thermal ALD of Ru on Ru(10-15) from Ru(dmpd)2, then O3, doses: 10 Pa for 2 s then 100 Pa for 10 s, with 5 s purges, dmpd: 2,4-dimethylpentadienyl
functional: a mean-field microkinetic model on RPBE//rev-vdW-DF2 (worse than guessing on published processes)
remark: this model missed its lab check; every site acts as a step edge in the model; the precursor already loosens a ligand as it lands; the model has no sink for the precursor's carbon, so any that stays limits growth; saturation is unsure, as dense layers rebuild the surface; etching; that may be false, as this functional puts deposition too far uphill; etching may be this functional's error
net Ru growth per cycle (300 °C): -170 atoms/nm²